Simulation summary

Crystal; System; Method; Remark; Result
bare TiN(100); "C atom (in C6H14N; bonded to 3 H and C; one of 4 alike) of the adsorbed product of the step SiH3* → SiH2* + H* (earlier: SiH3(NiPr2) dissociates at its bond to NiPr2), coverage 0.86 per nm²"; RPBE ΔSCF on r2SCAN+rVV10 geometries; "its lab check passed, but had no case like this; the product may have lower forms; the hole is probably overscreened in this small cell"; C 1s core-level binding energy (CLBE, Fermi-level reference, aligned to one measured peak) 285.48 eV
trimethylsilylated α-cristobalite SiO2(101) (2.4 OSiMe3/nm², 2.4 OH/nm²); "C atom (in a molecule with no bond to the surface; bonded to 3 H and C; one of 6 alike) of intact adsorbed W(NtBu)2(NMe2)2, adsorption density 0.61 nm⁻²"; PBEsol ΔSCF on r2SCAN+rVV10 geometries; "its lab check passed, but had no case like this; one of several forms of this termination"; C 1s binding energy (referenced to the vacuum level of the adsorbate-free surface, calibrated to one measured line) 289.23 eV
hydroxylated α-Al2O3(0001), with 15.3 bridging OH per nm²; "C atom (in C4H10O2Sb; bonded to 3 H and C; one of 2 alike) of the adsorbed product of the step O-H* + Sb(OEt)3 → O-Sb(OEt)2* + EtOH, coverage 0.73 per nm²"; r2SCAN ΔSCF on r2SCAN+rVV10 geometries; "its lab check passed, but had no case like this; the product may have lower forms; less sure, as electrons probably drifted into a level that the hole pulls down"; C 1s binding energy (referenced to the vacuum level of the adsorbate-free surface, calibrated to one measured line) 289.26 eV
surface-hydroxylated m-HfO2(-111) (2.3 OH_t and 2.3 OH_br per nm²); "C atom (bonded to H, O and 2 C; one of 4 alike) of intact adsorbed Hf(OiPr)4, adsorption density 0.57 nm⁻²"; PBEsol ΔSCF on r2SCAN+rVV10 geometries; its lab check passed, but had no case like this; C 1s binding energy (referenced to the vacuum level of the adsorbate-free surface, calibrated to one measured line) 291.46 eV
Si(100)-(2×1) with two F atoms per dimer, one at each end; "C atom (bonded to 3 H and C; one of 2 alike) of intact adsorbed AlMe2(OiPr), adsorption density 0.85 nm⁻²"; HSE06 ΔSCF on r2SCAN+rVV10 geometries; "its lab check passed, but had no case like this; at best metastable, as a reacted form is lower"; C 1s binding energy (referenced to the vacuum level of the adsorbate-free surface, calibrated to one measured line) 290.88 eV
fluorinated wurtzite ZnO(0001), with 5.6 bridging F per nm²; "C atom (in C2H3O2; bonded to 2 O and C) of reacted acetic acid (split into C2H3O2 (on Zn) and H (on F)), coverage 0.92 per nm²"; r2SCAN ΔSCF on r2SCAN+rVV10 geometries; "its lab check passed, but had no case like this; the slab has an unscreened polarization field; the slab's own field lowers the top's lines by roughly 0.2 eV against the substrate's; other products may be lower; less sure, as electrons probably drifted into a level that the hole pulls down"; C 1s binding energy (referenced to the vacuum level of the adsorbate-free surface, calibrated to one measured line) 293.90 eV
bare (0001)-oriented ruthenium surface; C atom (bonded to H, 2 C and Hf, and to Ru of the surface) of intact adsorbed Hf(MeCp)2Me(OMe), adsorption density 0.63 nm⁻²; PBEsol ΔSCF on r2SCAN+rVV10 geometries; "its lab check passed, but had no case like this; partly dissociated, with a bond stretched by over 18%; at best metastable, as a reacted form is lower"; C 1s core-level binding energy (CLBE, Fermi-level reference, aligned to one measured peak) 284.57 eV
hydroxylated anatase TiO2(001) at a terminal OH coverage of 4.7 nm⁻²; "C atom (in C3H6O; bonded to O and 2 C, and to O of the surface) of reacted acetone (turned into C3H7O2 (with OH from the slab, on Ti)), adsorption density 0.78 nm⁻²"; r2SCAN ΔSCF on r2SCAN+rVV10 geometries; "the real surface's full reconstruction is left out; other products may be lower"; C 1s binding energy (referenced to the vacuum level of the adsorbate-free surface, calibrated to one measured line) 293.48 eV